{"formula": "ordered Ge0.5Si0.5O2", "sg": "P-421m", "case": "neutral Si-site vacancy, 24-atom simulation cell, with respect to the elemental phases", "xc": "vdW-DF-C09", "remark": "doubtful: it includes the strain energy of another functional's geometry", "formation enthalpy [eV]": 14.05}